First-principles data

TiW3N4 (Imm2), (100) surface, 5.7 Å film; HSE12s (remark: doubtful: it includes the strain energy of another functional's geometry); surface energy 2.71 J/m²
La5SiTe4 (I4/m), (110) surface, 14.2 Å film; hybrid DFT (HSE06) (remark: doubtful: it includes the strain energy of another functional's geometry); surface energy 0.55 J/m²
IrRhZnSi(110) surface (F-43m, #216), slab thickness = 8.4 Å; PET-MAD-S 1.6 (machine-learned potential); surface energy 1.62 J/m²
V8Ir(100) surface (I4/mmm, #139), slab thickness = 17.8 Å; HSEsol (remark: doubtful: it includes the strain energy of another functional's geometry); surface energy 3.37 J/m²
NbPd (C2/m), (100) surface, 18.1 Å film; DFT (LDA) (remark: doubtful: it includes the strain energy of another functional's geometry); surface energy 2.14 J/m²
Ca6Pd5Ag(010) surface (Cmmm, #65), slab thickness = 22.3 Å; hybrid DFT (HSE06) (remark: doubtful: it includes the strain energy of another functional's geometry); surface energy 0.70 J/m²
Hf4NiGe(100) surface (I422, #97), slab thickness = 12.9 Å; PET-OMat-S (machine-learned potential); surface energy 1.94 J/m²
VPt4(100) surface (I4/m, #87), slab thickness = 9.2 Å; DFT (r2SCAN); surface energy 2.41 J/m²
Ti5MnPt6 (Immm), (001) surface, 17.6 Å film; BEEF-vdW (remark: doubtful: it includes the strain energy of another functional's geometry); surface energy 2.08 J/m²
Ni5As2(110) surface (Ibam, #72), slab thickness = 10.3 Å; SevenNet-0 (machine-learned potential); surface energy 1.03 J/m²
In3GaNAs3(010) surface (Cm, #8), slab thickness = 6.0 Å; PET-OMat-S (machine-learned potential); surface energy 0.45 J/m²
MgIn2(010) surface (Cm, #8), slab thickness = 10.0 Å; hybrid DFT (HSE06) (remark: doubtful: it includes the strain energy of another functional's geometry); surface energy 0.51 J/m²